With PET-OMat-S+D3(BJ) (machine-learned potential), we obtain for MoSSe (space group P3m1) an enthalpy of formation of -0.84 eV/atom.

With PET-OMat-S (machine-learned potential), we obtain for AlIn2ScO6 (space group R3, no. 146) (at a pressure of 15 GPa) an atomic volume of 10.8 Å³/atom.

With GW (G0W0 from PBE), we obtain for alpha-AlF3 (space group R-3c) (+2.25% shear strain between [1-100] and [11-20]) a calculated minimum direct band gap of 12.50 eV. Experimentally, unstrained AlF3 (R-3c) has a band gap of 11.0 eV (approximate value).

Calculations on Ti2Ba3O7 (space group Fmm2, no. 42) ((001) biaxial strain, ε = -1%) with DFT-PBE yield an electron band mass of 0.81 m₀.

Calculations on HZO (space group P-4m2, no. 115) (-1.5% axial strain along [001] at fixed cross-section) with PET-OMAD-S (machine-learned potential) (remark: without LO-TO splitting) yield a top zone-centre optical mode of 656 1/cm.

Calculations on Mo3WTe8 (space group Pmm2, no. 25) ((010) biaxial strain, ε = +1.6%) with HSE06@PBE yield a calculated minimum direct band gap of 1.321 eV.

Calculations on Al15HfEu4 (space group R-3m, no. 166) with PBE+U yield a maximum spin magnetic moment on a single atom of 6.670 μ_B.

With LAK, we obtain for sodium antimonide (space group Pmm2, no. 25) (at a pressure of 2 GPa) (remark: doubtful) a density of states within about 0.2 eV of the Fermi energy of 0.180 states/eV per atom and a Fermi-surface average of v_F of 7.726 10⁵ m/s.

Calculations on Hf3SiO8 (space group Immm, no. 71) with DFT-r2SCAN yield an enthalpy of formation of -3.54 eV/atom.

With DFT-PBE, we obtain for NbFePb2O6 (space group P4/mmm, no. 123) (-2% uniaxial deformation along [001]) (remark: not the ground state) an average transverse strain of 0.473 %.

Calculations on PZT 60/40 (space group R3m, no. 160) with DFT-PBE yield an a of 5.812 Å, a unit cell dimension c of 36.32 Å, a D_calc of 7.715 g/cc, an average distance from each atom to its closest neighbor of 2.076 Å, a d_min(O–first shell) of 1.877 Å and a maximum first-shell O–neighbour separation r_max of 2.460 Å.

With vdW-DF, we obtain for WRe3S3Se5 (space group Pm) a density of states within about 0.4 eV of the Fermi energy of 0.442 states/eV per atom.

With DFT (LDA), we obtain for 3C-SiC (space group F-43m) (+3% uniaxial strain along [110], other dimensions held) a calculated minimum direct band gap of 4.181 eV. As measured, unstrained SiC (cubic, F-43m) has a smallest direct gap of 6.0 eV (300 K).

With DFT-PBEsol, we obtain for TiNi austenite (remark: without LO-TO splitting) a top zone-centre optical mode of 212 1/cm.

Calculations on Sn5Ge (space group Cm, no. 8) with DFT-PBEsol yield an a of 23.47 Å, a lattice constant b of 4.537 Å, a unit cell dimension c of 7.847 Å, a D_calc of 5.618 g/cc, an average distance from each atom to its closest neighbor of 2.728 Å and a ∠(a, c) of the conventional cell of 109.5 deg.

Calculations on Bi2Au3 (space group P-3m1, no. 164) with DFT-PBE (remark: doubtful: it includes the strain energy of another functional's geometry) yield an enthalpy of formation of 0.06 eV/atom.